AlIn5P6 in Cm, monoclinic, uniaxially strained by -3% along [001] by PBE+D3 -> electron effective mass 0.09 mₑ
Ti2La3N3O4 in I-4m2, tetragonal, -1.5% axial strain along [001] at fixed cross-section by DFT-PBE -> electron effective mass 0.42 mₑ
SnHf4O10 in C2/m, monoclinic by DFT-PBE -> electron effective mass 2.51 mₑ
InScO3 in P3m1, -2.4% biaxial strain in the (11-20) plane by vdW-DF-cx -> electron effective mass 0.36 mₑ
CuKH2O2 in C2, monoclinic, under 5 GPa by DFT-PBEsol -> electron effective mass 0.77 mₑ
BiSb3Te6, nanosheet by DFT (LDA) -> electron effective mass 0.09 mₑ
AlTaO4 in Cmc21, +1.5% biaxial strain in the (001) plane by DFT-PBEsol (remark: doubtful) -> electron effective mass 2.29 mₑ
clinopyroxene MgGeO3, uniaxially strained by +3.6% along [001] by DFT-PBEsol -> electron effective mass 0.34 mₑ
Li2S3 in Cmc2_1, orthorhombic by DFT-PBE -> electron effective mass 0.61 mₑ
AlNa3F6 in Fm-3m, cubic by WC -> electron effective mass 0.56 mₑ
TaNbV2O10 in Pm, -2% uniaxial strain along [010] by revPBE -> electron effective mass 2.06 mₑ
Mo2S3Se in C2/m, monoclinic, +1.6% equibiaxial strain in (100), other strain components zero by GFN1-xTB (tight binding) -> electron effective mass 0.93 mₑ
Sn3Ge3N8 in P-6 by DFT-PBE -> electron effective mass 0.18 mₑ
SnSiO4 in F-43m, cubic by r2SCAN+D3(BJ)-ATM -> electron effective mass 0.51 mₑ
Cd4Mg2S3Se3 in P3m1, trigonal, under 8 GPa by DFT-PBEsol -> electron effective mass 0.15 mₑ
beta-Si3N4, +2% equibiaxial strain in (10-10), other strain components zero by DFT-PBEsol -> electron effective mass 0.50 mₑ; vs lab value: Si3N4 (amorphous): electron mass = 0.5 m_e (film, approximate value)
layered perovskite TiLaKO4, (001) plane strained biaxially by -1.6% by DFT-PBEsol -> electron effective mass 0.80 mₑ
Li2TaSbO6 in R-3 by WC -> electron effective mass 0.64 mₑ
GeSi3O8 in Fmm2, orthorhombic by DFT-r2SCAN -> electron effective mass 0.62 mₑ
Sc3In2N5 in C2/m by DFT-PBE -> electron effective mass 0.48 mₑ
Ge2STe in Pm by GLLB-SC -> electron effective mass 0.25 mₑ
PbHfSr2O6 in P4/mmm, tetragonal by LAK -> electron effective mass 0.23 mₑ
hexagonal LiI, (0001) plane strained biaxially by -0.75% by DFT-PBE -> electron effective mass 0.34 mₑ
HfGe2SiO8 in Cmmm, orthorhombic, uniaxially strained by +2.4% along [010] by DFT-PBEsol -> electron effective mass 0.32 mₑ
Li2TeO3 in C2/c, monoclinic, -3.6% equibiaxial strain in (001), other strain components zero by PBE+D3(BJ) -> electron effective mass 1.15 mₑ
Al2GaN3 in P3m1, trigonal by DFT-PBE -> electron effective mass 0.24 mₑ
In2SeS in P-6m2 by PBE+D3 -> electron effective mass 0.10 mₑ
Al4GaP5 in R3m, rhombohedral, (0001) plane strained biaxially by +3% by DFT-PBEsol -> electron effective mass 0.34 mₑ
In2Cu3ScO6 in C2/m, monoclinic, uniaxially strained by +1.5% along [010] by DFT-PBEsol -> electron effective mass 0.55 mₑ
LiPO2 in P4mm, tetragonal by DFT-PBE -> electron effective mass 0.57 mₑ
WS2 in P63/mmc by GLLB-SC -> electron effective mass 0.52 mₑ
W2Se3S in Cm, monoclinic, (100) plane strained biaxially by -3% by optB88-vdW (remark: doubtful) -> electron effective mass 0.48 mₑ